4H-elemental silver [P6<sub>3</sub>/mmc], -1% biaxial strain in the (0001) plane by HSE06 hybrid DFT (remark: doubtful) → energy relative to the unstrained structure 1.794 meV per atom